Calculated properties

a (100)-oriented tetragonal BaCoNiAs2 surface in #119 (film thickness 5.9 Å) was studied in DFT (PBEsol), where its specific surface energy equals 1.0 J/m².
a (11-20)-oriented trigonal ordered Ga0.5Al0.5N surface in #156 (film thickness 9.4 Å) was studied in SCAN (remark: doubtful: it includes the strain energy of another functional's geometry), where its specific surface energy equals 2.3 J/m².
a (001)-oriented beta-antimony tetroxide surface in #15 (film thickness 6.5 Å) was studied in DFT-LDA (remark: doubtful: it includes the strain energy of another functional's geometry), where its specific surface energy equals 1.5 J/m².
Within DFT-LDA, the (11-20) surface of HgZnSe2 in R3m (8.3 Å film) is found to have a specific surface energy of 0.3 J/m².